Computed values

(101̄0) face of beta-Si₃N₄, initially pristine, after hydrogen adsorption to a coverage of 4.5 atoms per nm², 1.32 nm² slab cell by r2SCAN+rVV10 (remark: a rebuilt layer, which a real surface needn't reach) → n_bb,broken per simulation cell 3
4H polytype SiC(112̄0), adsorbed H coverage 14.9 nm⁻² on the initially clean surface, 1.07 nm² slab cell by r2SCAN+rVV10 → n_bb,broken per simulation cell 0
clean Ta(110) surface after uptake of 3.3 O atoms/nm², 0.92 nm² slab cell by r2SCAN+rVV10 → n_bb,broken per simulation cell 0
a rearranged form of amorphous SiO2 with free OH, after adsorbing 0.7 HCl per nm², 1.45 nm² cell by r2SCAN+rVV10 (remark: a rebuilt layer, which a real surface needn't reach; one patch of a glass that a learned potential made) → n_bb,broken per simulation cell 6
(101̄0) surface of GaN, capped with one NH₂ per top-layer Ga and one H per top-layer N, after uptake of 2.0 HF per nm², 0.99 nm² slab cell by r2SCAN+rVV10 → n_bb,broken per simulation cell 0
initially bare Au(100), after adsorbing 5.9 S per nm², 1.34 nm² cell by r2SCAN+rVV10 (remark: a rebuilt layer, which a real surface needn't reach) → n_bb,broken per simulation cell 28
Ge(110):H, one H on each top Ge atom, after substituting Cl for 4.4 H per nm², 1.36 nm² slab cell by r2SCAN+rVV10 → n_bb,broken per simulation cell 0
hydroxylated α-Al2O3(1-102), with 4.1 terminal OH and 4.1 bridging OH per nm², after adsorbing 3.3 HCl per nm², 1.22 nm² slab cell by r2SCAN+rVV10 (remark: the starting surface has a lower form) → n_bb,broken per simulation cell 0
initially bare InP(110), after adsorbing 8.2 HCl per nm², 1.47 nm² cell by r2SCAN+rVV10 (remark: a rebuilt layer, which a real surface needn't reach) → n_bb,broken per simulation cell 11
initially bare bixbyite Y2O3(111), after replacing 4.6 O per nm² by 2 Br each, 1.94 nm² cell by r2SCAN+rVV10 (remark: a rebuilt layer, which a real surface needn't reach) → n_bb,broken per simulation cell 6